First-principles data

crystal, space group, system, theory, remark, conduction band minimum below the vacuum level [eV]
AgBi2ClS3, P21/m, "(010) face, slab thickness = 4.0 Å", LAK, -, 3.7
CsLaTe2, R3m, "(11-20) face, slab thickness = 7.0 Å", DFT-r2SCAN, -, 2.5
BaClNSr, R3m, "(11-20) face, slab thickness = 7.9 Å", DFT-r2SCAN, -, 1.1
Sn3ZnO4, Amm2, "sheet, 2 layers", rVV10, doubtful, 3.2
MgPbSnSe3, P3m1, "(11-20) surface, 8.3 Å film", DFT (LDA), -, 3.8
Ba3Ge2Mg, Ibam, "(010) face, slab thickness = 23.0 Å", DFT-HSE06, -, 1.7
BaSrW2O8, I-4m2, "(100) surface, 11.8 Å film", r²SCAN+rVV10, -, 2.6
Al2SiTe, I-42d, "(110) surface, 6.3 Å film", DFT-HSE06, -, 4.9
NaLi2AgI4, I-42m, "(100) surface, 6.6 Å film", DFT (LDA), -, 3.1
potassium antimony hexafluoride, Fm-3m, "(001) face, slab thickness = 13.6 Å", PBEsol+D3(BJ), -, 4.5
gadolinium sesquitelluride, Pnma, "(100) face, slab thickness = 17.9 Å", HISS, -, 4.9
MnN3Zn2, Cmc21, "(100) face, slab thickness = 14.1 Å", DFT-r2SCAN, not the ground state, 4.4
Ba2PSbSn, P21/m, "(010) face, slab thickness = 9.2 Å", DFT-PBEsol, -, 2.7
Ga4In2S3Te3, Cm, "2D form, 1 ML", HSE06+D3(BJ), doubtful, 3.8
Cu2HgIn2S5, Cm, "(010) surface, 5.9 Å film", r²SCAN+rVV10, -, 4.7
Cu2HgSiSSe3, Cm, "(010) surface, 4.0 Å film", DFT-r2SCAN, -, 4.5